Calculated properties

HSE06 + spin-orbit coupling gives orthorhombic Li₂PtH₂ (Immm) a n_i at 300 K of 1.2e+21 cm^-3, a n_i at 600 K of 1.2e+21 cm^-3 and a n_i at 900 K of 1.3e+21 cm^-3.
HSE06 + spin-orbit coupling predicts that CaRh2Ge2 (I4/mmm) has a n_i at 300 K of 5.1e+21 cm^-3, a n_i at 600 K of 5.1e+21 cm^-3 and a n_i at 900 K of 5.1e+21 cm^-3.
HSE06 + spin-orbit coupling predicts that orthorhombic SrInAs (Pnma) has a n_i at 300 K of 1.3e+20 cm^-3, a n_i at 600 K of 1.6e+20 cm^-3 and a n_i at 900 K of 2.2e+20 cm^-3.
r2SCAN + spin-orbit coupling gives cubic Cu₃AsO₄ (P-43m) (remark: The undoped crystal's own electrons and holes change the coefficient by 10 μV/K or more up to 10²¹ per cm³ at 300 K, up to 10²¹ at 600 K and up to 10²¹ at 900 K, and the second set's often at heavier doping and lower temperature too. Those values, of which some even have their sign reversed, hang on the overlap, and on giving electrons and holes the same relaxation time. r2SCAN can close a real gap. HSE06 gives these bands a gap of 0.36 eV) a n_i at 300 K of 1e+21 cm^-3, a n_i at 600 K of 1.2e+21 cm^-3 and a n_i at 900 K of 1.3e+21 cm^-3.
r2SCAN + spin-orbit coupling predicts that rhombohedral CdIn₄P₄Se (R3m) (remark: The undoped crystal's own electrons and holes change the coefficient by 10 μV/K or more up to 10¹⁸ per cm³ at 900 K, and the second set's often at heavier doping and lower temperature too. Those values hang on the gap, and on giving electrons and holes the same relaxation time. r2SCAN usually makes a gap too narrow. HSE06 gives these bands a gap of 1.24 eV) has a n_i at 600 K of 2.1e+15 cm^-3 and a n_i at 900 K of 7.4e+16 cm^-3.
hybrid DFT (HSE06) predicts that cubic SmRh₃C (Pm-3m) has a n_i at 300 K of 1e+21 cm^-3, a n_i at 600 K of 1.1e+21 cm^-3 and a n_i at 900 K of 1.1e+21 cm^-3.
r2SCAN + spin-orbit coupling predicts that triclinic Pb₂AuI₇ (P-1) (remark: The undoped crystal's own electrons and holes change the coefficient by 10 μV/K or more up to 10¹⁸ per cm³ at 600 K and up to 10¹⁹ at 900 K, and the second set's often at heavier doping and lower temperature too. Those values, of which some even have their sign reversed, hang on the gap, and on giving electrons and holes the same relaxation time. r2SCAN usually makes a gap too narrow. HSE06 gives these bands a gap of 1.29 eV) has a n_i at 600 K of 8.8e+16 cm^-3 and a n_i at 900 K of 2.8e+18 cm^-3.
r2SCAN + spin-orbit coupling gives tetragonal BaAl₂Si₂ (I4/mmm) (remark: The undoped crystal's own electrons and holes change the coefficient by 10 μV/K or more up to 10²¹ per cm³ at 300 K, up to 10²¹ at 600 K and up to 10²¹ at 900 K, and the second set's often at heavier doping and lower temperature too. Those values hang on the overlap, and on giving electrons and holes the same relaxation time. r2SCAN can close a real gap. HSE06 gives these bands no gap) a n_i at 300 K of 1.1e+21 cm^-3, a n_i at 600 K of 1.1e+21 cm^-3 and a n_i at 900 K of 1.1e+21 cm^-3.
r2SCAN + spin-orbit coupling predicts that AgZn2AlTe4 (I-42m) has a n_i at 900 K of 2.9e+15 cm^-3.
r2SCAN + spin-orbit coupling gives AgHg2InSe4 (Cm) (remark: The undoped crystal's own electrons and holes change the coefficient by 10 μV/K or more up to 10¹⁹ per cm³ at 300 K, up to 10²⁰ at 600 K and up to 10²⁰ at 900 K, and the second set's often at heavier doping and lower temperature too. Those values, of which some even have their sign reversed, hang on the gap, and on giving electrons and holes the same relaxation time. r2SCAN usually makes a gap too narrow. HSE06 gives these bands a gap of 0.23 eV) a n_i at 300 K of 3.4e+18 cm^-3, a n_i at 600 K of 1.1e+19 cm^-3 and a n_i at 900 K of 2.2e+19 cm^-3.
r2SCAN + spin-orbit coupling gives monoclinic Sr₂ZnAsN (P2₁/m) (remark: The undoped crystal's own electrons and holes change the coefficient by 10 μV/K or more up to 10¹⁸ per cm³ at 900 K, and the second set's often at heavier doping and lower temperature too. Those values hang on the gap, and on giving electrons and holes the same relaxation time. r2SCAN usually makes a gap too narrow. HSE06 gives these bands a gap of 1.50 eV) a n_i at 600 K of 2.8e+15 cm^-3 and a n_i at 900 K of 1.8e+17 cm^-3.
r2SCAN + spin-orbit coupling gives monoclinic Ag₃SiF₇ (Cm) (remark: The undoped crystal's own electrons and holes change the coefficient by 10 μV/K or more up to 10¹⁸ per cm³ at 900 K, and the second set's often at heavier doping and lower temperature too. Those values hang on the gap, and on giving electrons and holes the same relaxation time. r2SCAN usually makes a gap too narrow. HSE06 gives these bands a gap of 2.96 eV; The holes are so heavy that they may hop rather than move in bands, which the calculation assumes) a n_i at 900 K of 1.5e+16 cm^-3.
r2SCAN + spin-orbit coupling gives monoclinic Ag(C₄H₄N₂)(NO₂) (C2/c) a n_i at 900 K of 1.5e+16 cm^-3.
HSE06 + spin-orbit coupling gives tetragonal Ag₂MgSnTe₄ (I-4) a n_i at 600 K of 3.2e+15 cm^-3 and a n_i at 900 K of 1.6e+17 cm^-3.
r2SCAN + spin-orbit coupling gives PdO2 (Pnnm) (remark: The undoped crystal's own electrons and holes change the coefficient by 10 μV/K or more up to 10²⁰ per cm³ at 600 K and up to 10²¹ at 900 K, and the second set's often at heavier doping and lower temperature too. Those values, of which some even have their sign reversed, hang on the gap, and on giving electrons and holes the same relaxation time. r2SCAN usually makes a gap too narrow. HSE06 gives these bands a gap of 1.41 eV) a n_i at 300 K of 4e+16 cm^-3, a n_i at 600 K of 1.1e+19 cm^-3 and a n_i at 900 K of 9.5e+19 cm^-3.
HSE06 + spin-orbit coupling gives monoclinic Cd₂Sn₂AsP₃ (C2) a n_i at 600 K of 5.2e+14 cm^-3 and a n_i at 900 K of 2.9e+16 cm^-3.
r2SCAN + spin-orbit coupling predicts that tetragonal Ag₃SbO₄ (P4₁22) (remark: The undoped crystal's own electrons and holes change the coefficient by 10 μV/K or more up to 10¹⁹ per cm³ at 300 K, up to 10²⁰ at 600 K and up to 10²¹ at 900 K, and the second set's often at heavier doping and lower temperature too. Those values, of which some even have their sign reversed, hang on the gap, and on giving electrons and holes the same relaxation time. r2SCAN usually makes a gap too narrow. HSE06 gives these bands a gap of 1.04 eV) has a n_i at 300 K of 3.9e+17 cm^-3, a n_i at 600 K of 1.1e+19 cm^-3 and a n_i at 900 K of 4e+19 cm^-3.
r2SCAN + spin-orbit coupling predicts that MgTiN2 (R-3m) (remark: The undoped crystal's own electrons and holes change the coefficient by 10 μV/K or more up to 10¹⁸ per cm³ at 600 K and up to 10¹⁹ at 900 K, and the second set's often at heavier doping and lower temperature too. Those values hang on the gap, and on giving electrons and holes the same relaxation time. r2SCAN usually makes a gap too narrow. HSE06 gives these bands a gap of 1.27 eV) has a n_i at 300 K of 1.3e+14 cm^-3, a n_i at 600 K of 1.9e+17 cm^-3 and a n_i at 900 K of 3.1e+18 cm^-3.
HSE06 + spin-orbit coupling predicts that KMgSb (P4/nmm) has a n_i at 900 K of 1.8e+15 cm^-3.
HSE06 + spin-orbit coupling gives tetragonal Cu₂CdO₄ (I4₁/a) a n_i at 900 K of 8.5e+15 cm^-3.
r2SCAN + spin-orbit coupling predicts that tetragonal neodymium ditelluride (P4/nmm) (remark: The undoped crystal's own electrons and holes change the coefficient by 10 μV/K or more up to 10²⁰ per cm³ at 300 K, up to 10²¹ at 600 K and up to 10²¹ at 900 K, and the second set's often at heavier doping and lower temperature too. Those values, of which some even have their sign reversed, hang on the overlap, and on giving electrons and holes the same relaxation time. r2SCAN can close a real gap) has a n_i at 300 K of 2.7e+21 cm^-3, a n_i at 600 K of 2.7e+21 cm^-3 and a n_i at 900 K of 2.7e+21 cm^-3.
r2SCAN + spin-orbit coupling predicts that trigonal thulium(III) hydride (P-3c1) (remark: The undoped crystal's own electrons and holes change the coefficient by 10 μV/K or more up to 10¹⁹ per cm³ at 300 K, up to 10²⁰ at 600 K and up to 10²⁰ at 900 K, and the second set's often at heavier doping and lower temperature too. Those values hang on the gap, and on giving electrons and holes the same relaxation time. r2SCAN can close a real gap. In the DFT code and without spin-orbit coupling, HSE06 gives these bands a gap of 0.12 eV) has a n_i at 300 K of 1.6e+19 cm^-3, a n_i at 600 K of 3.1e+19 cm^-3 and a n_i at 900 K of 4.8e+19 cm^-3.
r2SCAN + spin-orbit coupling gives CrB-type SrSi (Cmcm) (remark: The undoped crystal's own electrons and holes change the coefficient by 10 μV/K or more up to 10²¹ per cm³ at 300 K, up to 10²¹ at 600 K and up to 10²¹ at 900 K, and the second set's often at heavier doping and lower temperature too. Those values, of which some even have their sign reversed, hang on the overlap, and on giving electrons and holes the same relaxation time. r2SCAN can close a real gap) a n_i at 300 K of 8.4e+20 cm^-3, a n_i at 600 K of 8.9e+20 cm^-3 and a n_i at 900 K of 9.9e+20 cm^-3.
r2SCAN + spin-orbit coupling predicts that wurtzite-stannite copper zinc tin sulphide (remark: The undoped crystal's own electrons and holes change the coefficient by 10 μV/K or more up to 10¹⁹ per cm³ at 600 K and up to 10²⁰ at 900 K, and the second set's often at heavier doping and lower temperature too. Those values, of which some even have their sign reversed, hang on the gap, and on giving electrons and holes the same relaxation time. r2SCAN usually makes a gap too narrow. HSE06 gives these bands a gap of 1.22 eV) has a n_i at 300 K of 3.4e+15 cm^-3, a n_i at 600 K of 5.2e+17 cm^-3 and a n_i at 900 K of 4.1e+18 cm^-3.